Computed values

At the GGA-PBEsol level, the (101) face of BaCu2As2 (I4/mmm, #139) (11.8 Å thick layer) shows a density of electronic states g(E) within roughly 0.2 eV on either side of the Fermi level of 0.451 states/eV per atom.